Simulation summary

- silicon substituting for aluminum at the Σ7 (321)[-111] symmetric tilt grain boundary in CsCl-type RuAl, solute at the most compressed Al site of the GB, 1 atom per 1.00 nm²: r2SCAN meta-GGA (remark: not checked against measurements) segregation energy from a substitutional site in bulk RuAl (negative if bound) -0.24 eV